{"formula": "PdNiSi2", "sg": "Pmn2_1", "xc": "PBE", "V/N [Å³ per atom]": 13.7}